magnesium and niobium co-doped tetragonal-phase HfO2 (P42/nmc), at 6.25% and 12.5% of cation sites, respectively, stress-free, one quasi-random Hf26Nb4Mg2O64 cell by r2SCAN+rVV10 (remark: not checked against measurements; the tetragonal cell is distorted, and is tetragonal only on average; the cell is held, and may deform if free) -> direction-averaged optical permittivity 4.88
amorphous oxide of In and Zn in the atomic ratio 1:3, O atom (bonded to 4 Zn at 1.88 to 1.99 Å) (the higher in coupling of 2 such), defect-free, quenched sample 6 by HSE06 on r2SCAN geometries (remark: such values missed their lab check; a learned potential made the glass; the sign means little, as η is near 1) -> ¹⁷O NMR quadrupolar coupling parameter C_Q 2.00 MHz
antipolar Pbca phase of ZrO2 with 6.25% cation-site Al and 3.12% anion-site Cl substitution, stress-free, one quasi-random Zr30Al2O62Cl2 cell by r2SCAN+rVV10 (remark: not checked against measurements) -> energy referenced to the polar Pca21 structure 6.7 meV per formula unit
amorphous InGaZnO4 (cooled at 3 K/ps), hydroxyl's O at interstitial H (charge +1) by r2SCAN with a full core hole (remark: such values missed their lab check; a learned potential made the glass; some sites include a lasting rearrangement of the glass) -> mean O K-edge XAS centroid shift for the 4 sites bonded to 1 In and 1 Ga, relative to the same atom in the defect-free structure 1.27 eV, mean O K-edge center-of-mass shift with respect to the defect-free structure at the same site, 3 sites bonded to 1 In, 1 Ga and 1 Zn 0.80 eV, mean O K-edge XAS centroid shift for the 3 sites bonded to 1 In and 1 Zn, relative to the same atom in the defect-free structure 0.76 eV, mean O K-edge XAS centroid shift for the 4 sites bonded to 1 In and 2 Zn, relative to the same atom in the defect-free structure 0.88 eV
gas-phase dissociative ionization e⁻ + MgH(NEt2) → MgH⁺ + NEt2 + 2 e⁻ by ωB97M-V//ωB97X-D3(BJ) (remark: not checked against measurements) -> E_th (thermochemical, 0 K) 9.94 eV
T-phase (P42/nmc) Hf0.5Zr0.5O2 (100) film with 8 layers of metal ions and vacuum on both sides, indexed on a 3.6 × 3.6 × 5.2 Å cell, Hf and Zr in alternate planes, with 5 H2O taken up on each face per 37 Å² cell by LDA on r2SCAN+rVV10 geometries (remark: the same calculation in r2SCAN+rVV10 missed its lab check; the bare film is only metastable; it may have no barrier to the lower form; only metastable) -> mean H2O uptake energy per molecule, relative to the adsorbate-free film (negative if downhill) -1.539 eV
amorphous oxide of Ga and Zn in the atomic ratio 2:1, Ga atom (bonded to 5 O; to 4 O without the defect; 3.23 Å from the defect) at an O vacancy holding one H (charge -1; as H on metal; the missing O was bonded to 2 Ga and 1 Zn; nearest metals Zn at 1.8 Å, Ga at 1.8 Å, Ga at 2.4 Å, Ga at 3.0 Å and Ga at 3.2 Å) by HSE06 on r2SCAN geometries (remark: such values missed their lab check; a learned potential made the glass; it may ionize in a larger cell; metals trap two of the electrons) -> ⁷¹Ga quadrupole coupling C_Q (eQV_zz/h) -7.7 MHz
W-for-Cu substitution at the Al-terminated θ-CuAl2(001) ∥ 2L graphene CSL interface, one solute atom per 1.08 nm², matched at 3:20 surface cells, rotated by 15°, graphene strained by 3.5% and -0.4% by r2SCAN+rVV10 (remark: the same calculation in r2SCAN missed its lab check; an idealized interface, with no sites tried inside the graphene) -> solute-induced change in the work of separation per solute atom in the Rice-Wang model, solute on the CuAl2 side after fracture (negative = embrittling) -0.05 eV, change in work of separation per unit area, solute on the CuAl2 fracture surface -0.01 J m⁻²